First-principles data

We ran r2SCAN+rVV10 on the reaction Si-H + NH3 → Si-NH2 + H2 of one molecule with one Si-H bond in a-SiCN:H with 21 at.% H (modeled as Si₄₆N₃₂C₂₆H₂₈) (at one 1.49 Å bond picked for a low transition state, with the attacked Si bonded to 1 H and 3 N, and the leaving H to 1 Si, in the product) (remark: the glass is a bond-switching model) and found that its distance between the attacked Si and the N of the molecule is 1.71 Å.
When the reaction Si-H + NH3 → Si-NH2 + H2 of one molecule with one Si-H bond in a-SiCN:H with 39 at.% H (modeled as Si₃₆N₂₂C₂₈H₅₄) (at one 1.49 Å bond picked for a low transition state, with the attacked Si bonded to 1 H, 1 N and 2 C, and the leaving H to 1 Si, in the product) is calculated with r2SCAN+rVV10 (remark: the glass is a bond-switching model), the distance between the attacked Si and the N of the molecule is 1.72 Å.
We ran r2SCAN+rVV10 on the reaction Si-CH3 + NH3 → Si-NH2 + CH4 of one molecule with one Si-CH3 bond in OSG network (SiCOH) of composition Si₃₀C₁₀O₅₅H₃₀ with a third as many CH3 groups as silicon atoms (in the cleavage product of one 1.83 Å bond selected for a low-lying TS, attacked Si originally coordinated to 3 O and 1 C, departing C to 3 H and 1 Si at 110°, 111° and 112° relative to that bond) (remark: the glass is a bond-switching model) and found that its distance between the attacked Si and the N of the molecule is 1.68 Å.
When the reaction Si-F + NH3 → Si-NH2 + HF of one molecule with one Si-F bond in FSG dielectric (SiOF) with [F] = 7 at.% (Si₃₆F₈O₆₈) (at one 1.58 Å bond picked for a low transition state, with the attacked Si bonded to F at 1.58, O at 1.60, O at 1.61 and O at 1.62 Å, and the leaving F to Si at 1.58 Å, the 2nd of 2 such, in the product) is calculated with r2SCAN+rVV10 (remark: the glass is a bond-switching model), the distance between the attacked Si and the N of the molecule is 1.68 Å.